Computed values

trimolybdenum heptaantimonide (space group Im3̄m, cubic); r2SCANh; spin moment of Mo 0.00 μB
Mo₅Ge₃ (space group P6₃/mcm, hexagonal); r2SCAN0; spin moment of Mo 0.67 μB